We ran r2SCAN+rVV10 on restructured a-Si3N4 with NH2 and NH groups after adsorption of 6.9 HF molecules per nm² (1.16 nm² surface cell) (remark: a rebuilt layer, which a real surface needn't reach; one patch of a glass that a learned potential made) and found that its highest occupied level of the slab's upper half (relative to vacuum) is -6.04 eV and its lowest unoccupied level of the slab's upper half (relative to vacuum) is -1.28 eV.
When HfCl4 adsorbed on a full inhibitor layer of butanoic acid (bound by nPrCOOH → C4H7O2* + ½ H2; 6.3 per nm²), less one molecule per cell, on clean ruthenium (0001) surface (1.57 nm² supercell, gas pressure 10 Pa) is calculated with transition-state theory on r2SCAN+rVV10 (remark: not checked against measurements; with estimated vibrations), the log10 of the equilibrium fractional coverage by the intact molecule, ignoring reactions (250 °C) is -10.2.
When the aqueous conversion of RuO4 and H2O into the RuO4(OH)⁻ anion and H⁺ is calculated with ωB97M-V/SMD//B3LYP-D4 with 12 explicit outer waters (remark: this method missed its lab check; the method's mean absolute error on like measurements is 1.6 log units; a relaxation didn't converge), the pKa at 25 °C is 16.4 and the standard Gibbs energy of reaction at 25 °C is 93.4 kJ/mol.
We ran binary-encounter-Bethe (BEB) theory on Hartree-Fock orbitals with an ωB97M-V threshold on gaseous Ru(Me-amd) (name: (N,N'-dimethylacetamidinato)ruthenium) (remark: not checked against measurements; its ionization threshold is unsure; Hartree-Fock's electronic state may differ from DFT's; a ground state's spin is unsure) and found that its electron-impact ionization rate coefficient (Maxwellian electrons, kT = 2 eV) is 1.8e-15 m³/s, its electron-impact ionization rate coefficient (Maxwellian electrons, kT = 3 eV) is 8.9e-15 m³/s, its electron-impact ionization rate coefficient (Maxwellian electrons, kT = 5 eV) is 4.1e-14 m³/s and its electron-impact ionization rate coefficient (Maxwellian electrons, kT = 10 eV) is 1.7e-13 m³/s.
When Li2RhAl (F-43m, #216) (r2SCAN-relaxed structure) is calculated with LAK + Boltzmann transport with a constant mean free path (remark: the same calculation in r2SCAN missed its lab check; the mean Hall coefficient's sign depends on the scattering that is assumed), the ordinary weak-field Hall coefficient at 295 K (negative if electron-like) is -0.210 ×10⁻¹⁰ m³/C.
When Cl replacing O in the Pt(111)/m-HfO2(010)/Pt(111) MIM stack (interface 1, 2.1 Å from the electrode's outermost plane, site bonded to 2 Hf and 1 Pt, 9.4×10¹³ /cm²) is calculated with hybrid DFT (HSE06) (remark: one site in one model; run without spin; not checked against measurements), the formation energy at the electrode's Fermi level (against Cl2 molecules and O2 molecules) is 1.35 eV.
We ran DFT (LDA) on monoclinic (P21/c) ZrO2 with La on 3.12% of the cation sites and F on 1.56% of the anion sites (stress-free, one quasi-random Zr31LaO63F cell) (remark: not checked against measurements) and found that its theoretical band gap (counting any defect levels) is 3.63 eV.
When an O atom (bonded to 2 In and 1 Ga; 3.89 Å from the defect) at interstitial H (charge -1; as H on metal; nearest metals Zn at 1.6 Å, Zn at 2.0 Å, Zn at 2.6 Å, Ga at 3.1 Å and Ga at 3.2 Å) in amorphous InGaZnO4 of low density (5.53 g/cm³) is calculated with DFT (r2SCAN) (remark: not checked against measurements; a learned potential made the glass; usually not the lowest form at this charge; without the cell's charged background, about 0.2 eV higher per unit of positive charge; with the core hole its sign may differ), the initial-state O 1s binding-energy shift (relative to its element's mean in the defect-free film) is -0.39 eV and the initial-state O 1s binding-energy shift (relative to the same atom without the defect) is -0.01 eV.
When the reaction PH3(g) → PH2* + H* (dissociative adsorption; PH2 goes to the Ga atom and H to the Ge atom) at the two atoms of one dimer (bare Ge and bare Ga) on adsorbate-free Ge(001)-(2×1) (2.56 nm² surface cell) is calculated with HSE06-D3(BJ)//r2SCAN+rVV10 (remark: r2SCAN+rVV10 missed its lab check on barriers), the transition-state energy (relative to the separated reactants) is 0.21 eV and the reverse barrier is 1.34 eV.
When CH4 on fluorinated m-HfO2(-111), surface F density 18.3 × 10¹⁴ cm⁻² (associative (non-dissociative) adsorption at 0.76 nm⁻²) is calculated with r2SCAN+rVV10 (remark: the surface is metastable, as it has a lower form), the shortest nonbonded distance from adsorbate H to surface Hf is 3.34 Å and the largest change in C-H bond length on adsorption is 0.003 Å.
When polar orthorhombic HfO2 (space group 29) with cation-site Ca at 3.12% and compensating O vacancies on 1.56% of the O sublattice ((111) film with ε_xx = ε_yy = -2% in the film plane, one Hf31CaO63 SQS supercell, homogeneous reversal, former spacer layers carrying the polarization afterwards and former polar layers acting as spacers) is calculated with r2SCAN+rVV10, the volume per cation site (at the transition state) is 33.16 Å³ and the theoretical band gap (at the transition state) is 4.37 eV.
When an O atom (neighbours Zn at 1.89 Å (which has 4 O), Zn at 1.91 Å (5 O), In at 2.10 Å (6 O); 3.59 Å from the defect) at an O vacancy holding one H (charge -1; as H on metal; the missing O was bonded to 3 In and 1 Zn; nearest metals In at 1.7 Å, In at 2.1 Å, In at 2.5 Å, In at 2.7 Å and Zn at 3.7 Å) in amorphous In-Ga-Zn oxide (In:Ga:Zn = 3:1:2) is calculated with LAK ΔSCF on r2SCAN geometries (remark: not checked against measurements; a learned potential made the glass; it may ionize in a larger cell; metals trap two of the electrons, and in HSE06 such forms are almost never as stable as charge +1; without the cell's charged background, about 0.2 eV higher per unit of positive charge), the core-level O 1s binding-energy shift (relative to its element's mean in the defect-free film) is -0.84 eV.
When a C atom (in C5H9O2; bonded to 3 H and C; one of 3 alike) of reacted tBuCOOH (split into C5H9O2 (on Si) and H (on O)) on dehydrated amorphous SiO2 surface exposing strained silicon atoms and bearing 1.4 free OH groups per square nanometer (areal coverage of 0.69 per square nanometer) is calculated with r2SCAN+rVV10 (remark: one small patch, and a learned potential made the glass; the surface is metastable, as it has a lower form; other products may be lower), the bond length C-H is 1.09 Å, the bond length C-C is 1.53 Å and the height above the adsorbate-free surface's top heavy atom is 2.4 Å.
We ran r2SCAN+rVV10 on yttrium-doped o-HfO2 (Pbcn), dopant content 6.25% of cation sites, compensating oxygen-vacancy content 1.56% of oxygen sites (no applied stress, one SQS realization with cell contents Hf30Y2O63) and found that its volume per cation site is 36.42 Å³.
We ran RPBE//rev-vdW-DF2 on BH2Cl(ads) → BH2(ads) + Cl(ads) on the Ir(111) surface (remark: the barrier may be far too high, as the path may not begin at the reactant's lowest pose; further bonds break past the saddle) and found that its activation barrier from the adsorbed reactant is 1.24 eV and its energy of the transition state relative to the gas-phase reactant is 0.00 eV.
When SiBr2Cl2_ads → SiBr2Cl_ads + Cl_ads on silicon-terminated tetragonal MoSi2(112) is calculated with harmonic transition-state theory on RPBE//rev-vdW-DF2, the log10 of the backward rate constant in s⁻¹ (300 °C, per site at unit coverages) is -6.1 and the log10 of the reaction probability per collision from the gas (300 °C) is -13.0.
When 1/3[1-100](0001) slip in CdS (P63mc, #186) (glide set, 3% compressive strain normal to the slip plane, including the work done against the constant normal stress) is calculated with DFT (r2SCAN), the slip vector length is 2.404 Å.
We ran DFT (r2SCAN) on a Ga atom (bonded to 4 O; 3.38 Å from the defect) at an O vacancy (charge 0; the missing O was bonded to 1 Ga and 2 Zn; nearest metals Ga at 1.5 Å, Zn at 1.7 Å, Zn at 1.7 Å, Zn at 3.4 Å and Zn at 3.4 Å) in a-In–Ga–Zn–O with cation ratio In:Ga:Zn = 1:1:4 (remark: not checked against measurements; a learned potential made the glass; with the core hole its sign may differ) and found that its initial-state Ga 1s binding-energy shift (relative to its element's mean in the defect-free film) is -0.12 eV and its initial-state Ga 1s binding-energy shift (relative to the same atom without the defect) is -0.07 eV.
We ran hybrid DFT (HSE06) on Sc-doped, O-deficient Pca2_1 HfO2 with Sc on 6.25% of cation sites and O vacancies on 1.56% (charge-compensating) plus 3.12% (uncompensated) of the O sites (zero stress, single Hf30Sc2O61 SQS, single domain, axis 1 ∥ long axis, axis 3 ∥ P (fluorite reference)) (remark: not checked against measurements) and found that its elastic constant C11 is 354 GPa, its elastic constant C22 is 394 GPa, its elastic constant C33 is 391 GPa, its elastic constant C23 is 129 GPa, its elastic constant C13 is 104 GPa and its elastic constant C12 is 138 GPa.
We ran B2GP-PLYP-D3(BJ)//ωB97X-D3(BJ) on the gas-phase dissociation iPrOH → OiPr + H (parent molecule: isopropanol) (remark: not checked against measurements) and found that its bond dissociation energy at 0 K is 4.40 eV.
We ran ωB97M-V//ωB97X-D3(BJ) on the gas-phase oxidative addition NbCp(CO)3 + SiH4 → NbH(SiH3)Cp(CO)3 (remark: this method missed its lab check on transition metals' reaction enthalpies) and found that its reaction enthalpy at 298 K is -113.9 kJ/mol, its Gibbs energy of reaction at 100 °C and 1 bar is -58.7 kJ/mol, its Gibbs energy of reaction at 200 °C and 1 bar is -44.0 kJ/mol, its Gibbs energy of reaction at 300 °C and 1 bar is -29.5 kJ/mol and its Gibbs energy of reaction at 400 °C and 1 bar is -15.3 kJ/mol.
When the initial uptake of tetraisopropoxohafnium after the inhibitor bis(dimethylamino)dimethylsilane (100 Pa; a layer with a one-molecule gap in each cell wherever it stays) on bare W(110) as against amorphous SiO2 with 4.1 × 10¹⁴ OH/cm² (at 10 Pa precursor) is calculated with transition-state theory on optB88-vdW//r2SCAN+rVV10 (no better than guessing on published processes) (remark: r2SCAN+rVV10 missed its lab check on sticking probabilities; first steps on ideal surfaces, not a film's selectivity; one patch of a glass that a learned potential made; the slab has a lower form; this approach missed its lab check on selectivity; uptake on SiO2 may be too high; uptake on W(110) may be too high), the log10 of the uptake rate on W(110) over that on SiO2 (150 °C) is 0.0, the log10 of the uptake rate on W(110) over that on SiO2 (250 °C) is 0.0 and the log10 of the uptake rate on W(110) over that on SiO2 (350 °C) is 0.0.
When the junction of (110)-oriented bcc tungsten with (001)-oriented B20-phase CoSi (written bottom/top, 8:3 surface unit cells matched, mismatch strain up to 1.9%, each crystal twisted by 10° from the previous one (close-packed rows)) is calculated with PBEsol + Landauer transport (remark: the same calculation in r2SCAN missed its lab check on sharp joins of pure metals; an idealized interface; sensitive to the cell, as the crystal has few channels; its magnetic state is unsure), the specific resistance is 21.3 fΩ m², the mean electron reflection probability (incident from the lower W) is 96.0 %, the mean electron reflection probability (incident from the upper CoSi) is 52.6 % and the Landauer conductance per area is 0.03490 ×10¹⁵ S/m².
When the band of the umbrella of SiH3 bonded to Ge (one mode per cell) at the reacting site after the step SiH3Cl(g) → SiH3* + Cl* (at neighbouring atoms of two dimers in one row (bare Ge and bare Ge)) on Si (001) (2×1 phase, H-capped elsewhere) (cell area 2.4 nm²) is calculated with r2SCAN+rVV10 (remark: the product may have lower forms), the harmonic wavenumber is 853 cm-1 and the harmonic wavenumber with D in place of H is 631 cm-1.